Crystal; Symmetry; Method; Result
ZrV₃C; Pnma; r2SCAN; "nearest-neighbour V–C distance 2.18 Å; nearest-neighbour Zr–C distance 2.48 Å"
Mo2Al8Si; C2/m; r2SCAN; "nearest-neighbour Mo–Si distance 2.36 Å; nearest-neighbour spacing d(Al–Al) 2.58 Å; nearest-neighbour Mo–Al distance 2.62 Å"
K₃IBr₆; P2₁/c; r2SCAN+rVV10; "nearest-neighbour I–Br distance 2.71 Å; nearest-neighbour K–Br distance 3.14 Å"
BaAg₂RuCl₈; P1̄; r2SCAN+rVV10; "nearest-neighbour Ru–Cl distance 2.32 Å; nearest-neighbour Ag–Cl distance 2.55 Å; nearest-neighbour Ba–Cl distance 3.13 Å"
Y₄RhZn₃; P4/mmm; r2SCAN; "nearest-neighbour Y–Rh distance 2.99 Å; nearest-neighbour Y–Zn distance 3.06 Å"
Y₂CuZn₂; C2/m; r2SCAN; "nearest-neighbour Cu–Zn distance 2.48 Å; nearest-neighbour Y–Zn distance 2.90 Å; nearest-neighbour Y–Cu distance 2.92 Å"
V4InAlN2; P-6m2; r2SCAN; "nearest-neighbour V–N distance 2.01 Å; nearest-neighbour V–Al distance 2.74 Å; nearest-neighbour V–In distance 2.90 Å"
V3Fe2Al2; R-3m; r2SCAN; "nearest-neighbour V–Fe distance 2.37 Å; nearest-neighbour Fe–Al distance 2.48 Å"
BaSrLa₄O₈; Pmc2₁; r2SCAN; "nearest-neighbour La–O distance 2.32 Å; nearest-neighbour Sr–O distance 2.56 Å; nearest-neighbour Ba–O distance 2.81 Å"
Pd₆GaAl₅; Immm; r2SCAN; "nearest-neighbour Pd–Al distance 2.62 Å; nearest-neighbour Pd–Ga distance 2.65 Å"
Ba4Am3O10; I4/mmm; r2SCAN; "nearest-neighbour Am–O distance 2.17 Å; nearest-neighbour Ba–O distance 2.55 Å"
HgAl2Cl8; C2/c; r2SCAN+rVV10; "nearest-neighbour Al–Cl distance 2.10 Å; nearest-neighbour Hg–Cl distance 2.65 Å"
VNiRuRh; Pmmm; r2SCAN; "nearest-neighbour Ni–Rh distance 2.56 Å; nearest-neighbour V–Ru distance 2.56 Å"
CsFe₂As₂; I4/mmm; r2SCAN; "nearest-neighbour Fe–As distance 2.43 Å; nearest-neighbour Cs–As distance 3.72 Å"
AgInTe2; R3m; r2SCAN+rVV10; "nearest-neighbour Ag–Te distance 2.71 Å; nearest-neighbour In–Te distance 2.71 Å"
CaAu2Ga5; Immm; r2SCAN; "nearest-neighbour Au–Ga distance 2.55 Å; nearest-neighbour Ca–Au distance 3.16 Å"
HfReSi₂; Pbam; r2SCAN; "nearest-neighbour spacing d(Si–Si) 2.35 Å; nearest-neighbour Re–Si distance 2.41 Å; nearest-neighbour Hf–Si distance 2.72 Å"
GaAsO₄·H₂O; C2/c; r2SCAN; "nearest-neighbour H–O distance 1.01 Å; nearest-neighbour As–O distance 1.67 Å; nearest-neighbour Ga–O distance 1.89 Å"
Mg₈Pd₂Au; Immm; r2SCAN; "nearest-neighbour Mg–Pd distance 2.77 Å; nearest-neighbour Mg–Au distance 2.88 Å"
Na4SrSb2; R-3m; r2SCAN+rVV10; "nearest-neighbour Na–Sb distance 3.02 Å; nearest-neighbour Na–Sr distance 3.57 Å"
Rb₃LaP₂S₈; P2₁; r2SCAN+rVV10; "nearest-neighbour P–S distance 2.01 Å; nearest-neighbour La–S distance 2.93 Å; nearest-neighbour Rb–S distance 3.30 Å"
Sr₃PaO₆; R3̄; r2SCAN; "nearest-neighbour Pa–O distance 2.14 Å; nearest-neighbour Sr–O distance 2.47 Å"
Mn₂Zn₆Ga; Fmmm; r2SCAN; "nearest-neighbour spacing d(Zn–Zn) 2.63 Å; nearest-neighbour Mn–Ga distance 2.67 Å"
Ba₅V₅O₁₄; P1; r2SCAN+U; "nearest-neighbour V–O distance 1.70 Å; nearest-neighbour Ba–O distance 2.64 Å"
UCr6P4; Pmmn; r2SCAN; "nearest-neighbour Cr–P distance 2.37 Å; nearest-neighbour U–P distance 2.87 Å"
Hf₂TiInB; P4/mmm; r2SCAN; "nearest-neighbour Ti–B distance 2.18 Å; nearest-neighbour Hf–B distance 2.29 Å; nearest-neighbour Hf–In distance 3.16 Å"
Mg₆ZnAl; P6̄m2; r2SCAN; "nearest-neighbour spacing d(Mg–Mg) 3.00 Å; nearest-neighbour Mg–Zn distance 3.01 Å; nearest-neighbour Mg–Al distance 3.02 Å"
RbAl(NH2)4; P4/n; r2SCAN+rVV10; "nearest-neighbour N–H distance 1.01 Å; nearest-neighbour Al–N distance 1.85 Å; nearest-neighbour Rb–N distance 3.14 Å"
YFeGa₅; P4/mmm; r2SCAN; "nearest-neighbour Fe–Ga distance 2.48 Å; nearest-neighbour Y–Ga distance 2.99 Å"
NiPtAl; I4mm; r2SCAN; "nearest-neighbour Ni–Al distance 2.43 Å; nearest-neighbour Pt–Al distance 2.58 Å"
K₆SbO₅Br; F4̄3m; r2SCAN+rVV10; "nearest-neighbour Sb–O distance 1.88 Å; nearest-neighbour K–O distance 2.57 Å; nearest-neighbour K–Br distance 3.84 Å"
C₁₅H₂₆O₃S; P1; r2SCAN+rVV10; "nearest-neighbour H–O distance 0.97 Å; nearest-neighbour C–H distance 1.09 Å; nearest-neighbour C–O distance 1.43 Å; nearest-neighbour O–S distance 1.52 Å"